First-principles data

monoclinic TiNaRbO₃ (space group #15) | DFT-LDA (remark: doubtful: it includes the strain energy of another functional's geometry) | formation energy -2.71 eV/atom